Within r²SCAN, the (112̄0) surface of SiO₂ [P3₁21] (α-quartz structure, 17.2 Å slab, relaxed in the 1×1 cell, a corrugated cut whose sides interlock by 1.41 Å, with O outermost on both sides, on one of the slab's two faces, for the O atom 0.53 Å below the outermost atom) (remark: may depend on the slab's thickness; the slab may have begun to change phase, so it may depend on the thickness; the clean faces are a reconstruction, which may need heat to form) is found to have an out-of-plane displacement Δz from the bulk site (positive outward) of -1.76 Å, an in-plane displacement from the bulk position of 1.81 Å, a Bader charge of -1.62 e and a nearest O–Si separation of 1.65 Å.
The (10-10) surface of Pd2Al3 [P-3m1] (D513 structure, 18.2 Å slab, relaxed in the 1×1 cell, cut between atomic planes 1.22 Å apart, with Al outermost on one side and Pd and Al on the other, on the side cut with Pd and Al outermost, for the Al atom 0.13 Å below the outermost atom) was studied in r²SCAN, where its out-of-plane displacement Δz from the bulk site (positive outward) equals -0.30 Å, its in-plane displacement from the bulk position equals 0.01 Å, its Bader charge equals 1.50 e and its nearest Al–Pd separation equals 2.508 Å.
The (001) surface of Ni₂Si [Pnma] (Co2Si-type structure, axes b < a < c, 21.0 Å slab, relaxed in the 1×1 cell, cut between atomic planes 0.63 Å apart, with Ni outermost on both sides, for the Si atom 2.08 Å below the outermost atom) was studied in r²SCAN, where its out-of-plane displacement Δz from the bulk site (positive outward) equals 0.01 Å, its in-plane displacement from the bulk position equals 0.00 Å, its Bader charge equals 0.68 e and its nearest Si–Ni separation equals 2.223 Å.
Within PBEsol, a step kink (step edge ∥ [11̄1]) on the (110) surface of NiAl [Pm3̄m] (unreconstructed, from the vicinal (6 5 -2) surface with kinks 8.3 Å apart and terraces 7.7 Å wide, the sort of kink that has 0.5 fewer Al atoms than the crystal and its terraces would have, for the Ni atom with 7 neighbours within 2.98 Å) is found to have an outward displacement from the bulk position normal to the vicinal surface of -0.27 Å, a mean bond strain with respect to the bulk crystal of -5.5 % and an ε_d − E_F (occupied states only) of -1.58 eV.